Simulation summary

1. Zn$_4$HgSeTe$_4$ [P1]: B1WC (remark: doubtful: it includes the strain energy of another functional's geometry) energy relative to the composition-weighted average of Zn$_5$SeTe$_4$ and Hg$_5$SeTe$_4$ in their I$\bar{4}$ forms 3.935 meV/atom
2. Zn2Hg3SeTe4 [C2]: MS1 (remark: doubtful: it includes the strain energy of another functional's geometry) energy relative to the composition-weighted average of Zn$_5$SeTe$_4$ and Hg$_5$SeTe$_4$ in their I$\bar{4}$ forms 4.821 meV/atom